Zn4S3Se (R3m), Hg on the Zn site (site 3 of 4), 1 of 16 replaced by DFT (PBEsol) -> substitution energy 1.36 eV
Ba2Pt6GaAs (R-3m) by DFT (PBEsol) -> volume 21.4 Å³ per atom
ZrNiSi (Imm2) by DFT (PBEsol) -> volume 14.7 Å³ per atom
Pt2Si (I4/mmm), Hf on the Pt site, 1 of 16 replaced by AM05 (remark: doubtful: it includes the strain energy of another functional's geometry) -> substitution energy 0.85 eV
(110)-oriented Ba2As surface (Fm-3m), thickness t = 13.6 Å by DFT (PBEsol) -> density of states within about 0.2 eV of the Fermi level 0.858 states/eV per atom
ScLuS3 (Pnma) by r2SCAN meta-GGA -> volume 21.4 Å³ per atom
Y3Pt2Si3 (Cmcm), As substituting for Si (9-fold site), 1 in 18 by rev-vdW-DF2 (remark: doubtful: it includes the strain energy of another functional's geometry) -> substitution energy -0.53 eV
CaAl2O4 (P21/m), (010) surface, 7.5 Å film by HSEsol -> electron affinity 1.05 eV